DFT results

HfTi2Cr in Immm by r²SCAN → lattice parameter a 3.139 Å, b-axis length 4.653 Å, lattice parameter c 9.235 Å, theoretical density 8.031 g/cm^3, mean nearest-neighbour distance 2.587 Å
LuZr3N4 in Pm-3m by r²SCAN → enthalpy of formation -1.98 eV/atom
Ba-Sr-Zn compound BaSr₃Zn₂ in P4mm by HSE06 → DOS near EF (about ±0.2 eV) 0.817 states/eV per atom
Ag2PbSnCl6 in R3 by r²SCAN → maximum zone-centre vibrational frequency of the computational cell 228.8 1/cm
Ru-Al-Ga compound Ru₂AlGa in P4/mmm by LDA (remark: without LO-TO splitting) → maximum zone-center phonon frequency (no LO-TO splitting) 342 1/cm
Al₃InPSb₃ in Pmm2 by r2SCAN+rVV10 → calculated energy gap 0.83 eV
In₃NPAs in P3m1, at a pressure of 2 GPa by GGA-PBEsol → DOS near EF (about ±0.2 eV) 0.119 states/eV per atom
MgAg2SiSe4 in Pmn21 by GGA-PBEsol (remark: doubtful) → average high-frequency dielectric constant 7.326, n_avg (long-wavelength limit, mean over directions) 2.707